DFT results

r²SCAN+rVV10 run on AlAs(110) [F-43m]/RuSb2(110) [Pnnm] finished: work of separation = 0.797 J/m², shortest distance across = 2.63 Å, interface dipole = 0.147 eV
r²SCAN+rVV10 run on PtCoO2(0001) [R-3m]/Y6WO12(10-11) [R-3] finished: shortest distance across = 2.04 Å, interface dipole = 3.30 eV
r²SCAN+rVV10 run on I4/mmm In(101) on F-43m ZnTe(110) (remark: this method failed a lab check: work of separation) finished: work of separation = 0.424 J/m²
r²SCAN+rVV10 run on TiO2(101) [P42/mnm]/SrSb2O6(11-20) [P-31m] finished: work of separation = 1.50 J/m², shortest distance across = 1.91 Å, interface dipole = 0.732 eV